* a Si dangling bond (backed by two Si and one O) with added O near the interface of SiO2 on Si0.75Ge0.25(001) strained to Si, 0.8 Å into the Si0.75Ge0.25 from interface 2: r²SCAN (remark: one site in one model; one charge is only metastable; a lower structure may be missing; the passivant also bonds to other atoms; the same calculation in HSE06 missed its lab check) transition level above valence band of Si0.75Ge0.25 (+1/0) -0.18 eV